compound	space group	case	method	remark	result
Co1 Fe1 Se1 Te1	Pmm2	-2.25% biaxial strain in the (001) plane	rev-vdW-DF2	-	mean density of states in a window of roughly ±0.2 eV centred on EF 0.664 states/eV per atom; average electron speed at the Fermi level 2.825 10⁵ m/s; strain energy per atom 9.740 meV/atom; average in-plane stress (σxx + σyy)/2 (tensile > 0) -3.447 GPa
Ge2 Pb1 Sn1 Te5	P3m1	at 2 GPa	WC	doubtful	mean density of states in a window of roughly ±0.2 eV centred on EF 0.484 states/eV per atom
Cd4 S6 Si1	Cc	-	DFT (PBEsol)	-	d_min(Si–first shell) 2.114 Å; longest Si bond length in the first coordination shell 2.141 Å
ordered Hf₀.₇₅Ti₀.₂₅O₂	P2/m	-	r2SCANh	-	calculated E_gap 3.56 eV
Ir2Co3Si10	R-3m	-	PET-OMat-S (machine-learned potential)	without LO-TO splitting	top zone-centre optical mode 361 cm⁻¹
ScZn2Se3F	P-6m2	-	PET-OMAD-S (machine-learned potential)	-	atomic volume 17.1 Å^3/atom
bcc platinum	-	-	DFT (r2SCAN)	-	mean density of states in a window of roughly ±0.2 eV centred on EF 0.922 states/eV per atom; energy relative to fcc 90.19 meV/atom
ordered Ta₁.₅Nb₁.₅CN₂	Cm	at 7.5 GPa	DFT (r2SCAN)	-	atomic volume 10.5 Å^3/atom